WC gives Ag₆CdIn (No. 123) a formation enthalpy of -0.1 eV atom⁻¹.